Q: What does DFT (r2SCAN) give for rhombohedral SrCu2Si in R-3m?
A: The electron-phonon resistivity at 300 K is 14.0 micro-ohm cm.

Q: What does DFT (r2SCAN) give for LiLuS2 in I41/amd?
A: The B0 is 61 GPa.

Q: What does HSE06+D3 give for trigonal Ba4SbTe2F7 in P3m1?
A: The E_form is -3.22 eV atom⁻¹.

Q: What does DFT-LDA give for cubic Ba2CdGa in Fm-3m?
A: The atomic volume is 32.0 Å³/atom.

Task: estimate the r2SCAN+rVV10 result for Sn(OH)2 in C2/c.
Answer: highest zone-centre vibrational wavenumber excluding the longitudinal-optical (LO) shift 3618 cm⁻¹, Raman shift of the strongest line from 120 to 400 cm⁻¹ 155 cm⁻¹, absolute Raman efficiency of the dominant line in the 120–400 cm⁻¹ window 738.3 10⁻⁹ per cm and steradian, total Raman efficiency S_tot in the 120–400 cm⁻¹ window without LO lines 1865.9 10⁻⁹ per cm and steradian and integrated intensity of the strongest Raman peak between 120 and 400 cm⁻¹ relative to the whole spectrum 26 %

Task: estimate the isotropic Eliashberg theory in r2SCAN result for cubic Sn4P3S in Pm-3m.
Answer: Tc (iso. Eliashberg, r2SCAN) 7.6 K

Task: estimate the DFT (r2SCAN) result for rhombohedral Cu3S8 in R-3.
Answer: minimum plasma energy over polarizations 4.10 eV, fraction of incident solar radiation absorbed by a flat surface 50 %, visible light transmittance of a film 200 nm thick 5 %, reflectance at 633 nm 36 %, localized surface plasmon resonance quality factor −ε1/ε2 at 633 nm 0.49 and polarised reflectance contrast ΔR at 633 nm 5 points

Q: What does DFT (PBEsol) give for tetragonal CaPt2Ga2 in I4/mmm?
A: The total magnetic moment per atom is 0.00 μB/atom.